Calculated properties

15R-carborundum (space group R3m)
functional: r2SCAN meta-GGA
remark: signs depend on the cell's orientation
electronic part of the linear electro-optic coefficient r51: 0.53 pm/V
electronic part of the linear electro-optic coefficient r13: 0.55 pm/V
electronic part of the linear electro-optic coefficient r33: -0.89 pm/V
electronic part of the linear electro-optic coefficient r22: -0.15 pm/V

wurtzite beryllium selenide
functional: r2SCAN meta-GGA
remark: signs depend on the cell's orientation
electronic part of the linear electro-optic coefficient r13: 0.20 pm/V

α-eucryptite (LiAlSiO4) (space group R3)
functional: r2SCAN meta-GGA
remark: signs depend on the cell's orientation
electronic part of the linear electro-optic coefficient r33: 0.00 pm/V
electronic part of the linear electro-optic coefficient r22: -0.02 pm/V
electronic part of the linear electro-optic coefficient r11: 0.00 pm/V
electronic part of the linear electro-optic coefficient r51: 0.00 pm/V
electronic part of the linear electro-optic coefficient r41: 0.00 pm/V
electronic part of the linear electro-optic coefficient r13: 0.00 pm/V

melilite-type Ho2Be2SiO7
functional: r2SCAN meta-GGA
remark: signs depend on the cell's orientation
electronic part of the linear electro-optic coefficient r41: -0.10 pm/V
electronic part of the linear electro-optic coefficient r63: -0.10 pm/V

Cu2AlBS4 (space group I-4)
functional: r2SCAN meta-GGA
remark: signs depend on the cell's orientation
electronic part of the linear electro-optic coefficient r41: 0.24 pm/V
electronic part of the linear electro-optic coefficient r63: 0.23 pm/V

SrYAl3O7 (space group Cmm2)
functional: r2SCAN meta-GGA
remark: signs depend on the cell's orientation
electronic part of the linear electro-optic coefficient r42: -0.13 pm/V

Al2BiP (space group I-42d)
functional: r2SCAN and r2SCAN+rVV10
remark: signs depend on the cell's orientation
electronic part of the linear electro-optic coefficient r41: 1.33 pm/V
electronic part of the linear electro-optic coefficient r63: 1.33 pm/V

Ga2AlN3 (space group Imm2)
functional: r2SCAN meta-GGA
remark: signs depend on the cell's orientation
electronic part of the linear electro-optic coefficient r23: 0.52 pm/V
electronic part of the linear electro-optic coefficient r51: -0.51 pm/V
electronic part of the linear electro-optic coefficient r42: 0.53 pm/V
electronic part of the linear electro-optic coefficient r13: -0.51 pm/V
electronic part of the linear electro-optic coefficient r33: 0.01 pm/V

zinc-blende boron nitride
functional: r2SCAN meta-GGA
remark: signs depend on the cell's orientation
electronic part of the linear electro-optic coefficient r41: -0.50 pm/V

MgBeS2 (space group I-42d)
functional: r2SCAN meta-GGA
remark: signs depend on the cell's orientation
electronic part of the linear electro-optic coefficient r41: -0.43 pm/V
electronic part of the linear electro-optic coefficient r63: -0.43 pm/V

LiSi2N3 (space group Cmc21)
functional: r2SCAN meta-GGA
remark: signs depend on the cell's orientation
electronic part of the linear electro-optic coefficient r33: 0.10 pm/V
electronic part of the linear electro-optic coefficient r42: -0.16 pm/V

Na2NiO2 (space group Cmc21)
functional: r2SCAN and r2SCAN+U
remark: signs depend on the cell's orientation
electronic part of the linear electro-optic coefficient r33: -0.54 pm/V
electronic part of the linear electro-optic coefficient r42: 0.03 pm/V
electronic part of the linear electro-optic coefficient r23: 0.03 pm/V